Calculated properties

## amorphous InGaZnO_x (In/Ga/Zn molar ratio 2/1/3), Zn atom (neighbours O at 1.84, 1.85 and 1.96 Å; nearest metal In at 3.03 Å; 2.2 Å from the defect) at an O vacancy (charge +2; the missing O was bonded to 1 Ga and 3 Zn; nearest metals Zn at 2.2 Å, Ga at 2.2 Å, Zn at 2.2 Å, Zn at 2.6 Å and Ga at 3.2 Å)
LAK ΔSCF on r2SCAN geometries results
remark: not checked against measurements; a learned potential made the glass; includes a lasting rearrangement of the glass; without the cell's charged background, about 0.2 eV higher per unit of positive charge
Zn 2p BE shift vs. mean Zn BE of the defect-free film: 0.49 eV

## amorphous InGaZnO_x (In/Ga/Zn molar ratio 1/2/1), Zn atom (with a share of the trapped electrons; neighbours O at 1.95, 1.97 and 2.00 Å; nearest metal In at 2.64 Å; 5.17 Å from the defect) at interstitial H (charge -1; as a hydroxyl; nearest metals In at 2.6 Å, In at 2.6 Å, Ga at 2.7 Å, Ga at 2.8 Å and Ga at 3.0 Å)
HSE06 ΔSCF on r2SCAN geometries results
remark: not checked against measurements; a learned potential made the glass; metals trap two of the electrons, and in HSE06 such forms are almost never as stable as charge +1; includes a lasting rearrangement of the glass; without the cell's charged background, about 0.2 eV higher per unit of positive charge
Zn 2p BE shift vs. mean Zn BE of the defect-free film: 0.07 eV

## a-Al₂O₃ on a-InGaZn₄O₇, Zn atom (bonded to 1 N at 1.90 Å and 3 O at 1.96 to 2.18 Å; bonded to the added N; 0.1 Å into the amorphous Al2O3 from the interface) at an O vacancy with 2 N in place of 2 O beside it (charge 0; 0.7 Å into the amorphous Al2O3 from the interface) in a stack
r2SCAN ΔSCF on HSE06 geometries results
remark: atoms' shifts narrowly missed their lab check; one small model of the interface; includes a wider rearrangement of the stack; atoms move off their sites; includes this model's interface dipole
Zn 2p BE shift (reference: mean peak position inside the amorphous InGaZn₄O₇, defect absent): 0.45 eV

## amorphous In-Ga-Zn oxide (In:Ga:Zn = 1:3:6), Zn atom (with a share of the trapped electrons; neighbours O at 1.97, 2.06 and 2.17 Å; nearest metal Zn at 2.51 Å; 3.75 Å from the defect) at interstitial H (charge -1; as a hydroxyl; nearest metals Zn at 2.3 Å, Zn at 2.3 Å, Zn at 2.6 Å, Zn at 2.7 Å and In at 2.8 Å)
HSE06 ΔSCF on r2SCAN geometries results
remark: not checked against measurements; a learned potential made the glass; metals trap two of the electrons, and in HSE06 such forms are almost never as stable as charge +1; without the cell's charged background, about 0.2 eV higher per unit of positive charge
Zn 2p BE shift vs. mean Zn BE of the defect-free film: 0.26 eV

## amorphous In-Zn-O with In:Zn = 1:2, Zn atom (neighbours O at 2.06, 2.08, 2.10 and 2.12 Å; H at 1.72 Å; nearest metal Zn at 2.93 Å; 1.72 Å from the defect) at an O vacancy with one H 2.9 Å away (charge -1; as H on metal; the missing O was bonded to 4 Zn; the metals nearest to the vacant site are Zn at 1.5 Å, Zn at 1.6 Å, Zn at 1.8 Å, Zn at 2.3 Å and Zn at 3.2 Å)
r2SCAN ΔSCF results
remark: not checked against measurements; a learned potential made the glass; it may ionize in a larger cell; metals trap two of the electrons, and in HSE06 such forms are almost never as stable as charge +1; without the cell's charged background, about 0.2 eV higher per unit of positive charge
Zn 2p BE shift vs. mean Zn BE of the defect-free film: -0.33 eV

## zinc-blende SZn, sulfur vacancy, charge 0, atom: Zn with 3 S at 2.26 Å, 2.7 Å from the defect
PBEsol ΔSCF on r2SCAN geometries results
remark: such values missed their lab check, which had only other elements
Zn 2p core-level shift (CLS) referenced to the ideal bulk crystal: 0.53 eV

## amorphous Ga-Zn oxide (Ga:Zn = 1:5), Zn atom (neighbours O at 1.83, 1.95 and 1.95 Å; nearest metal Zn at 2.76 Å; 3.89 Å from the defect) at an O vacancy (charge +2; the missing O was bonded to 2 Ga and 1 Zn; nearest metals Zn at 2.3 Å, Ga at 2.9 Å, Ga at 2.9 Å, Zn at 3.0 Å and Zn at 3.2 Å)
r2SCAN ΔSCF results
remark: not checked against measurements; a learned potential made the glass; includes a lasting rearrangement of the glass; without the cell's charged background, about 0.2 eV higher per unit of positive charge
Zn 2p BE shift vs. mean Zn BE of the defect-free film: 0.67 eV

## low-density amorphous InGaZnO₄ (5.24 g/cm³), metal with a share of the trapped electrons at an O vacancy holding one H (charge -1; with two electrons trapped on metals)
HSE06 ΔSCF on r2SCAN geometries results
remark: not checked against measurements; a learned potential made the glass; without the cell's charged background, about 0.2 eV higher per unit of positive charge; some sites may ionize in a larger cell; most sites are probably less stable than at charge +1
ΔBE(Zn 2p) vs. the defect-free film's Zn mean, avg. of the 3 sites bonded to 2 O + 1 H: 0.36 eV
mean Zn 2p binding energy of the 7 sites bound to 3 O minus that of all Zn atoms in the defect-free film: -0.24 eV

## amorphous In-Ga-Zn oxide (In:Ga:Zn = 5:1:6), Zn atom (neighbours O at 1.92, 1.95, 2.05 and 2.12 Å; nearest metal Zn at 2.80 Å; 2.23 Å from the defect) at interstitial H (charge +1; as a hydroxyl; nearest metals Zn at 2.2 Å, In at 2.5 Å, Zn at 2.5 Å, In at 2.5 Å and In at 2.6 Å)
r2SCAN ΔSCF results
remark: not checked against measurements; a learned potential made the glass; without the cell's charged background, about 0.2 eV higher per unit of positive charge
Zn 2p BE shift vs. mean Zn BE of the defect-free film: 0.41 eV

## amorphous SiO₂ on an amorphous InGaZnO₄ substrate (structural model 2), Zn atom (bonded to 4 O at 1.89 to 2.08 Å and 1 F at 2.18 Å; bonded to the added F; 6.6 Å into the amorphous InGaZnO4 from the interface) at Sn on Ga's site with added F (charge 0; 5.0 Å into the amorphous InGaZnO4 from the interface) in a stack
PBEsol ΔSCF on HSE06 geometries results
remark: atoms' shifts narrowly missed their lab check; one small model of the interface
change in the same atom's Zn 2p binding energy on introducing the defect: -0.24 eV
initial-state Zn 2p binding energy shift relative to the same atom in the defect-free structure: -0.39 eV
contribution of final-state screening to the zinc 2p XPS shift compared with the same atom without the defect: 0.15 eV

## amorphous Ga-Zn-O with Ga:Zn = 1:2, Zn atom (with a share of the trapped electrons; neighbours O at 2.01 and 2.05 Å; nearest metal Zn at 2.43 Å; 2.66 Å from the defect) at interstitial H (charge -1; as a hydroxyl; nearest metals Ga at 2.5 Å, Zn at 2.6 Å, Ga at 2.7 Å, Zn at 2.7 Å and Zn at 2.7 Å)
HSE06 ΔSCF on r2SCAN geometries results
remark: not checked against measurements; a learned potential made the glass; metals trap two of the electrons, and in HSE06 such forms are almost never as stable as charge +1; without the cell's charged background, about 0.2 eV higher per unit of positive charge
Zn 2p BE shift vs. mean Zn BE of the defect-free film: -0.30 eV

## amorphous Ga-Zn oxide (Ga:Zn = 1:1), Zn atom (neighbours O at 1.98, 1.98, 2.00, 2.15 and 2.25 Å; nearest metal Zn at 2.77 Å), defect-free, quenched sample 4
LAK ΔSCF on r2SCAN geometries results
remark: not checked against measurements; a learned potential made the glass
Zn 2p BE shift vs. mean Zn BE of the defect-free film: -0.22 eV

## Si-I, pair made of a substitutional platinum impurity and a substitutional zinc impurity, charge 0, atom: Zn with 3 Si at 2.35 Å and 1 Pt at 2.48 Å, part of the defect
r2SCAN ΔSCF results
remark: such values missed their lab check, which had only other elements; one k-point can split like atoms by about 0.3 eV
ΔE_B(Zn 2p) relative to Zn_Si (q = -2): 1.25 eV
initial-state Zn 2p binding-energy shift with respect to the Zn_Si defect with charge -2: 1.19 eV
core-hole screening contribution to the Zn 2p binding-energy shift with respect to substitutional Zn_Si with charge -2: 0.06 eV